Calculations on LaY₄Pd₅ (space group #123) with DFT-r2SCAN yield an avg. Bader charge (La) of 1.32 e, an avg. Bader charge (Y) of 1.66 e and an avg. Bader charge (Pd) of -1.59 e.